First-principles data

Crystal  Case  Functional  Result
product complex (PC) for Ta(CH3O)5 + HCOOH → Ta(CH3O)4(HCOO) + CH3OH (protolysis, gas phase)  singlet spin state  ωB97X-D3(BJ)  tantalum–oxygen distance for the bond that the reaction cleaves 2.25 angstrom; Mayer bond order for the tantalum–oxygen bond that undergoes cleavage in the reaction 0.40; hydrogen–oxygen distance for the bond that the reaction cleaves 1.56 angstrom; Mayer bond order for the hydrogen–oxygen bond that undergoes cleavage in the reaction 0.21; Ta-O bond distance (bond that forms during the reaction) 2.13 angstrom; tantalum-oxygen bond order from Mayer analysis for the bond that the reaction forms 0.59
the third intermediate in the aqueous cleavage of the Ta-O bond of TaO(OH)2-OTaO(OH)2 (a cluster model of Ta2O5) by HF2⁻  3 further explicit waters, etchant at 1 mol/L, a path on which the metal first binds the new group; at this point: with the bond whole and a new group other than water on the metal  B3LYP-D4/C-PCM  distance between the central Ta and the leaving O 1.889 angstrom